We ran DD-RSH-CAM on Ta on Sn's site in rutile SnO2 (P42/mnm) and found that its Ta–O nearest-neighbour bond length for charge +1 is 1.99 Å and its Ta off-site displacement, q = +1 is 0.00 Å.

When tetragonal (P42/nmc) Hf0.5Zr0.5O2 with Ge on 6.25% of the cation sites (clamped to the polar phase's (001) plane at -2% biaxial strain, in its own lowest orientation, one quasi-random Hf15Zr15Ge2O64 cell) is calculated with r2SCAN+rVV10, the density is 8.336 g/cc and the effective polar phonon frequency is 228 cm^-1.

When gaseous GaHEt2 (name: diethylhydridogallium) is calculated with CCSD(T)//ωB97X-D3(BJ), the first vertical ionization energy is 9.23 eV.

When cubic TlMgLi2 (Fm-3m, #225) (cell and coordinates from the r²SCAN meta-GGA) is calculated with PBEsol + Boltzmann transport with a constant mean free path (remark: not checked against measurements), the transverse orbital magnetoresistance ratio averaged over three axes for field times mean free path of 100 T nm is 0.66 %, the transverse orbital magnetoresistance ratio averaged over three axes for field times mean free path of 1000 T nm is 28 %, the longitudinal orbital MR (three-axis average, field × mean free path = 100 T nm) is 0.41 % and the longitudinal orbital MR (three-axis average, field × mean free path = 1000 T nm) is 15 %.